DFT results

Ga3N2P (P63mc), at 6 GPa by PBEsol → change in volume -4.115 %
ordered GeSe0.5Te0.5 (P4/mmm, tetragonal), 2 GPa by r2SCAN → change in volume -3.210 %